DFT results

an O vacancy with added H and F near the interface of amorphous SiO2 on amorphous InGaZnO4, 0.8 Å into the amorphous InGaZnO4 from interface 1
functional: HISS
remark: one site in one model; shallow levels aren't counted
stable charge state q for any E_F in the a-InGaZnO4 gap: 2 e

O-vacancy defect near the interface of an amorphous Al2O3 film on amorphous InGaZnO4, 5.1 Å into the a-Al2O3 from interface 2
functional: TASK
remark: one site in one model; shallow levels aren't counted; includes a wider rearrangement of the stack; a lower structure may be missing
stable charge state q for any E_F in the a-InGaZnO4 gap: 2 e